Calculated properties

Bi2TeO6(010) [Cmce] on Ga2AsP(001) [P-4m2] [zincblende (100)] / r2SCAN+rVV10 with HSE06 band edges / valence offset (film less substrate): -1.21 eV / conduction offset (film less substrate): -0.00116 eV